Compound & Symmetry & Case & Theory & Remark & Result & measured \\
\hline
W$_2$S$_3$Te & No. 156 & +0.5% uniaxial strain along [1-100] & PBE0@PBE & - & calculated minimum direct energy gap 2.267 eV & - \\
YTiO3 & P63/mmc & - & PBE & - & theoretical density 4.751 g/cm^3; avg. NN distance r$_{NN}$ 2.057 Å; lattice constant a 3.510 Å; c-axis length 12.11 Å; mean bond length between the Ti site and its 5 nearest neighbours 2.013 Å & - \\
Hf$_2$SSe$_3$ & - & 2D sheet, on the lattice of Pt2SSe3 & PBE+D3(BJ) & - & electron affinity χ 5.09 eV & - \\
CdSn$_5$S$_6$ & No. 35 & - & rev-vdW-DF2 & - & theoretical density 4.986 g/cm^3; avg. NN distance r$_{NN}$ 2.663 Å; lattice constant a 7.083 Å; unit cell dimension b 21.26 Å; c-axis length 3.973 Å; mean bond length between the S site and its 4 nearest neighbours 2.763 Å & - \\
CuNiSeTe & No. 160 & at 12 GPa & PBEsol & - & volume strain ε$_V$ -8.777 % & - \\
MgCr$_4$O$_8$ & No. 216 & - & PBE & - & DOS within ~0.4 eV of E$_F$ 0.509 states/eV per atom; spin polarization near E$_F$ 99.93 %; maximum site-projected spin moment 2.086 μB & - \\
Na$_2$SeO$_4$ & No. 70 & +0.8% uniaxial strain along [001] & HSE06 & - & calculated bandgap 5.26 eV & - \\
InSb & - & - & r2SCAN & - & theoretical Vickers hardness (H$_v$, empirical model) 3.384 GPa; longitudinal sound velocity v$_l$ (polycrystalline) 3.626 km/s; polycrystalline transverse sound velocity 2.005 km/s; elastic Debye temperature θ$_D$ 202.9 K & microindentation hardness 220 kgf/mm², longitudinal speed of sound 3.7 km/s, transverse speed of sound 1.91 km/s (293 K), Debye temperature 206 K (zinc blende, average value) \\
Y3In2Al2GaN8 & Cm & +1.2% uniaxial strain along [100] & LDA & - & calculated bandgap 1.14 eV & - \\
Pt$_4$S$_3$Se$_4$Te & No. 6 & +2% biaxial strain in the (001) plane & rVV10 & - & calculated minimum direct energy gap 0.516 eV & - \\
Ni$_3$Pt & No. 187 & on the lattice of Ni3Fe & PBEsol & - & net magnetization 0.55 μB per atom & unstrained Ni0.75Pt0.25 (alloy): saturation moment per atom 0.44 μB \\
LiNbO3 & P4mm & - & GW (G₀W₀@LDA) & - & calculated minimum direct energy gap 4.446 eV & LiNbO3 (R3c): smallest direct gap 3.8 eV (single crystal, optical absorption) \\
SnGeSb$_4$Se$_8$ & No. 1 & - & PBE & - & theoretical density 5.162 g/cm^3; avg. NN distance r$_{NN}$ 2.640 Å; lattice constant a 5.923 Å; unit cell dimension b 7.000 Å; c-axis length 11.37 Å; average distance from the Se site to its first coordination shell 2.942 Å & - \\
BaIn$_2$Al$_2$ & No. 44 & - & PET-OMat-S (machine-learned potential) & - & wavenumber of the lowest-lying optical phonon at the Brillouin zone centre (negative if imaginary) 37.71 cm-1 & - \\
CuAu-ordered Ga2PAs & P-4m2 & +1% biaxial strain in the (100) plane & GW (G₀W₀@PBE) & - & calculated minimum direct energy gap 1.334 eV & GaP0.5As0.5 (alloy, F-43m): smallest direct gap 2.04 eV (polycrystal, 1e+17 carriers per cm³, 300 K, electroreflectance) \\
Li$_2$TaNbO$_6$ & No. 38 & - & PBEsol & doubtful & electron effective mass 2.45 m_0 & - \\